| Compound | System | Theory | Remark | Result |
|---|---|---|---|---|
| V–Hg pair (neutral atoms, isolated) | lowest electronic state found, relative to the separate atoms | scalar-relativistic CCSD(T) | not checked against measurements | interaction potential at an internuclear distance of 1.6 Å 15.91 eV; interaction potential at an internuclear distance of 1.8 Å 7.433 eV; interaction potential at an internuclear distance of 2 Å 3.410 eV; interaction potential at an internuclear distance of 2.2 Å 1.519 eV; interaction potential at an internuclear distance of 2.4 Å 0.610 eV; interaction potential at an internuclear distance of 2.6 Å 0.257 eV |
| P–Ca pair (neutral atoms, isolated) | lowest electronic state found, relative to the separate atoms | scalar-relativistic PBE0 | not checked against measurements | interaction potential at an internuclear distance of 0.15 Å 10542.8 eV; interaction potential at an internuclear distance of 0.2 Å 6045.2 eV; interaction potential at an internuclear distance of 0.25 Å 3830.9 eV; interaction potential at an internuclear distance of 0.3 Å 2640.9 eV; interaction potential at an internuclear distance of 0.35 Å 1842.5 eV; interaction potential at an internuclear distance of 0.4 Å 1300.6 eV |
| single gas-phase pair of neutral Ar atoms | lowest electronic state found, relative to the separate atoms | scalar-relativistic LDA | the same calculation in r2SCAN missed its lab check on noble gases' repulsion below 80 eV | interaction potential at an internuclear distance of 0.45 Å 1025.2 eV; interaction potential at an internuclear distance of 0.5 Å 776.0 eV; interaction potential at an internuclear distance of 0.6 Å 478.0 eV; interaction potential at an internuclear distance of 0.7 Å 317.5 eV; interaction potential at an internuclear distance of 0.8 Å 211.9 eV; interaction potential at an internuclear distance of 0.9 Å 139.6 eV |
| Li–Os pair (neutral atoms, isolated) | lowest electronic state found, relative to the separate atoms | scalar-relativistic LDA | not checked against measurements | interaction potential at an internuclear distance of 0.4 Å 707.4 eV; interaction potential at an internuclear distance of 0.45 Å 505.6 eV; interaction potential at an internuclear distance of 0.5 Å 367.8 eV; interaction potential at an internuclear distance of 0.6 Å 204.4 eV |
| an isolated pair of neutral Be and Sr atoms | lowest electronic state found, relative to the separate atoms | scalar-relativistic CCSD(T) | not checked against measurements; less sure, as one determinant describes the pair poorly | interaction potential at an internuclear distance of 2 Å 3.251 eV; interaction potential at an internuclear distance of 2.6 Å 0.887 eV; interaction potential at an internuclear distance of 2.8 Å 0.449 eV; interaction potential at an internuclear distance of 3 Å 0.202 eV |
| B–Cl pair (neutral atoms, isolated) | lowest electronic state found, relative to the separate atoms | scalar-relativistic Hartree-Fock | not checked against measurements | interaction potential at an internuclear distance of 0.7 Å 104.0 eV; interaction potential at an internuclear distance of 0.8 Å 66.88 eV; interaction potential at an internuclear distance of 0.9 Å 40.29 eV; interaction potential at an internuclear distance of 1 Å 22.71 eV; interaction potential at an internuclear distance of 1.1 Å 11.59 eV; interaction potential at an internuclear distance of 1.2 Å 4.742 eV |
| Si–Sb pair (neutral atoms, isolated) | lowest electronic state found, relative to the separate atoms | scalar-relativistic Hartree-Fock | not checked against measurements; the basis may hold a barely bound electron too tightly | interaction potential at an internuclear distance of 0.4 Å 2504.8 eV |
| Be–Cs pair (neutral atoms, isolated) | lowest electronic state found, relative to the separate atoms | scalar-relativistic CCSD(T) | not checked against measurements | interaction potential at an internuclear distance of 0.9 Å 88.01 eV; interaction potential at an internuclear distance of 1 Å 61.98 eV; interaction potential at an internuclear distance of 1.1 Å 43.95 eV; interaction potential at an internuclear distance of 1.2 Å 31.14 eV; interaction potential at an internuclear distance of 1.3 Å 22.09 eV; interaction potential at an internuclear distance of 1.4 Å 15.80 eV |
| an isolated pair of neutral N and Cu atoms | lowest electronic state found, relative to the separate atoms | scalar-relativistic ωB97M-V | not checked against measurements | interaction potential at an internuclear distance of 0.125 Å 9781.9 eV; interaction potential at an internuclear distance of 0.15 Å 7066.5 eV; interaction potential at an internuclear distance of 0.2 Å 4000.1 eV; interaction potential at an internuclear distance of 0.25 Å 2472.0 eV; interaction potential at an internuclear distance of 0.3 Å 1642.4 eV; interaction potential at an internuclear distance of 0.35 Å 1147.3 eV |
| an isolated pair of neutral Zn and Ir atoms | lowest electronic state found, relative to the separate atoms | scalar-relativistic MP2 | not checked against measurements; lacks spin-orbit coupling, which matters here | interaction potential at an internuclear distance of 2.2 Å -0.853 eV |
| an isolated pair of neutral Sc and Te atoms | lowest electronic state found, relative to the separate atoms | scalar-relativistic r2SCAN | not checked against measurements | interaction potential at an internuclear distance of 1.2 Å 79.92 eV; interaction potential at an internuclear distance of 1.3 Å 53.69 eV; interaction potential at an internuclear distance of 1.4 Å 36.39 eV; interaction potential at an internuclear distance of 1.5 Å 24.47 eV; interaction potential at an internuclear distance of 1.6 Å 15.83 eV; interaction potential at an internuclear distance of 1.8 Å 4.945 eV |
| C–Fe pair (neutral atoms, isolated) | lowest electronic state found, relative to the separate atoms | scalar-relativistic Hartree-Fock | not checked against measurements | interaction potential at an internuclear distance of 0.8 Å 54.96 eV; interaction potential at an internuclear distance of 0.9 Å 31.21 eV; interaction potential at an internuclear distance of 1 Å 18.46 eV; interaction potential at an internuclear distance of 1.1 Å 11.45 eV; interaction potential at an internuclear distance of 1.2 Å 7.424 eV; interaction potential at an internuclear distance of 1.3 Å 4.869 eV |
| Sc–Cs pair (neutral atoms, isolated) | lowest electronic state found, relative to the separate atoms | scalar-relativistic r2SCAN | not checked against measurements | interaction potential at an internuclear distance of 0.25 Å 11583.4 eV; interaction potential at an internuclear distance of 0.3 Å 7455.6 eV; interaction potential at an internuclear distance of 0.35 Å 5038.8 eV; interaction potential at an internuclear distance of 0.4 Å 3552.8 eV; interaction potential at an internuclear distance of 0.45 Å 2593.0 eV; interaction potential at an internuclear distance of 0.5 Å 1923.2 eV |
| In–Tl pair (neutral atoms, isolated) | lowest electronic state found, relative to the separate atoms | scalar-relativistic r2SCAN | not checked against measurements; lacks spin-orbit coupling, which matters here | interaction potential at an internuclear distance of 2 Å 3.629 eV; interaction potential at an internuclear distance of 2.2 Å 0.669 eV; interaction potential at an internuclear distance of 2.4 Å -0.594 eV; interaction potential at an internuclear distance of 2.6 Å -1.063 eV |
| Cr–Pb pair (neutral atoms, isolated) | lowest electronic state found, relative to the separate atoms | scalar-relativistic Hartree-Fock | not checked against measurements; lacks spin-orbit coupling, which matters here | interaction potential at an internuclear distance of 1 Å 197.7 eV; interaction potential at an internuclear distance of 1.1 Å 134.3 eV; interaction potential at an internuclear distance of 1.2 Å 91.32 eV; interaction potential at an internuclear distance of 1.3 Å 61.89 eV; interaction potential at an internuclear distance of 1.4 Å 41.76 eV; interaction potential at an internuclear distance of 1.5 Å 28.34 eV |
| Ga–Sb pair (neutral atoms, isolated) | lowest electronic state found, relative to the separate atoms | scalar-relativistic Hartree-Fock | not checked against measurements | interaction potential at an internuclear distance of 0.3 Å 9621.0 eV; interaction potential at an internuclear distance of 0.35 Å 6471.6 eV; interaction potential at an internuclear distance of 0.4 Å 4566.9 eV; interaction potential at an internuclear distance of 0.45 Å 3238.2 eV; interaction potential at an internuclear distance of 0.5 Å 2307.7 eV; interaction potential at an internuclear distance of 0.6 Å 1268.4 eV |